{"formula": "gallium zinc oxide (amorphous, 2 Ga per 1 Zn)", "case": "O atom (bonded to 3 Ga; 3.43 Å from the defect) at an O vacancy holding one H (charge +1; as H on metal; the missing O was bonded to 2 Ga and 2 Zn; nearest metals Zn at 1.9 Å, Ga at 1.9 Å, Zn at 2.4 Å, Ga at 2.4 Å and Zn at 3.4 Å)", "xc": "DFT (r2SCAN)", "remark": "not checked against measurements; a learned potential made the glass; without the cell's charged background, about 0.2 eV higher per unit of positive charge; with the core hole its sign may differ", "initial-state oxygen 1s core-electron binding energy minus its mean value in the film without defects [eV]": 0.03, "O 1s binding energy shift without final-state effects, relative to the same atom in the absence of the defect [eV]": 0.26}
{"formula": "amorphous In-Zn oxide (In:Zn = 2:1)", "case": "O atom (bonded to 3 In and 1 Zn; 3.70 Å from the defect) at interstitial H (charge +1; as a hydroxyl; nearest metals Zn at 2.4 Å, Zn at 2.5 Å, Zn at 2.5 Å, In at 2.8 Å and Zn at 2.9 Å)", "xc": "DFT (r2SCAN)", "remark": "not checked against measurements; a learned potential made the glass; without the cell's charged background, about 0.2 eV higher per unit of positive charge; with the core hole its sign may differ", "initial-state oxygen 1s core-electron binding energy minus its mean value in the film without defects [eV]": 0.33, "O 1s binding energy shift without final-state effects, relative to the same atom in the absence of the defect [eV]": 0.00}
{"formula": "amorphous oxide with a metal composition of In:Ga:Zn = 1:2:1", "case": "O atom (bonded to 1 In and 3 Ga; 4.00 Å from the defect) at interstitial H (charge -1; as H on metal; nearest metals Zn at 1.6 Å, Zn at 1.8 Å, Zn at 2.9 Å, In at 3.3 Å and Ga at 3.5 Å)", "xc": "DFT (r2SCAN)", "remark": "not checked against measurements; a learned potential made the glass; usually not the lowest form at this charge; includes a lasting rearrangement of the glass; without the cell's charged background, about 0.2 eV higher per unit of positive charge; with the core hole its sign may differ", "initial-state oxygen 1s core-electron binding energy minus its mean value in the film without defects [eV]": 0.35, "O 1s binding energy shift without final-state effects, relative to the same atom in the absence of the defect [eV]": 0.02}
{"formula": "gallium zinc oxide (amorphous, 1 Ga per 1 Zn)", "case": "O atom (of a hydroxyl; neighbours Zn at 1.96 Å (which has 4 O), Zn at 2.01 Å (4 O), Zn at 2.09 Å (4 O); H at 0.974 Å; 0.97 Å from the defect) at an O vacancy holding two H (charge +2; as one H on metal and a hydroxyl; the missing O was bonded to 2 Ga and 1 Zn; nearest metals Ga at 1.8 Å, Zn at 2.2 Å, Ga at 2.9 Å, Zn at 3.1 Å and Ga at 3.2 Å)", "xc": "DFT (r2SCAN)", "remark": "not checked against measurements; a learned potential made the glass; without the cell's charged background, about 0.2 eV higher per unit of positive charge; with the core hole its sign may differ", "initial-state oxygen 1s core-electron binding energy minus its mean value in the film without defects [eV]": 0.78, "O 1s binding energy shift without final-state effects, relative to the same atom in the absence of the defect [eV]": 1.35}